* Al1 Li1 O2 [R-3m]: PBE ρ 2.738 g/cm³, mean distance to the closest neighbouring atom 1.808 angstrom, unit cell dimension a 2.896 angstrom, lattice constant c 16.52 angstrom, Li-site bond length averaged over the 2 nearest neighbours 1.764 angstrom [experimental value: Al1 Li1 O2 (phase not stated): density 2.55 g/cm³]
* In2 Sb2 Se1 Te5 [Cm]: PBE+D3(BJ) ρ 6.617 g/cm³, mean distance to the closest neighbouring atom 2.887 angstrom, unit cell dimension a 17.44 angstrom, lattice parameter b 4.320 angstrom, lattice constant c 7.934 angstrom, angle β between the conventional lattice vectors a and c 92.55 °